First-principles data

- tetragonal Sr₂Cu₂CoO₂Se₂ (space group I4/mmm): PBEsol DOS within ~0.2 eV of E_F 0.467 states/eV per atom, spin polarization near the Fermi level -73.84 %, maximum local spin moment 1.850 Bohr magnetons